amorphous InGaZnO4 with a low mass density of 5.53 g cm⁻³, Zn atom (bonded to 4 O; 3.55 Å from the defect) at an O vacancy (charge +2; the missing O was bonded to 2 In, 1 Ga and 1 Zn; nearest metals Zn at 2.2 Å, In at 2.5 Å, In at 2.6 Å, Ga at 3.0 Å and Ga at 3.3 Å) by HSE06 on r2SCAN geometries (remark: such values missed their lab check; a learned potential made the glass; includes a lasting rearrangement of the glass) → nuclear quadrupole coupling constant C_Q of ⁶⁷Zn 20.7 MHz